First-principles data

Crystal & Theory & Remark & Single-path hopping rate in the second most favorable direction at 25 °C [s⁻¹] & Single-path hopping rate in the second most favorable direction at 100 °C [s⁻¹] & Single-path hopping rate in the second most favorable direction at 250 °C [s⁻¹] & Single-path hopping rate in the second most favorable direction at 400 °C [s⁻¹] \\
\hline
a single Ag adatom on bare AlN(10-10) & transition-state theory on r2SCAN+rVV10 & this method missed its lab check on barriers; a lower route may have been missed & 56 & 8400 & 2.5e+06 & 5.9e+07 \\
single rhodium atom on the (110) face of copper & transition-state theory on RPBE with r2SCAN+rVV10's prefactor & the same calculation in r2SCAN+rVV10 missed its lab check on barriers & 8.8e-19 & 1.3e-12 & 1.3e-05 & 0.10 \\
Ga/Si(100)-p(2×2) (single adatom, clean surface with buckled dimers) & transition-state theory on HSE06//r2SCAN+rVV10 with r2SCAN+rVV10's prefactor & the same calculation in r2SCAN+rVV10 missed its lab check on barriers; may depend on the cell and k-mesh & 32000 & 1.5e+06 & 1.2e+08 & 1.4e+09 \\
single ruthenium atom on the (211) face of molybdenum & transition-state theory on r2SCAN+rVV10 & this method missed its lab check on barriers; the program warned about an electronic state; the slab's magnetism may be an artefact & 7.5e-19 & 9.5e-13 & 8.5e-06 & 0.061 \\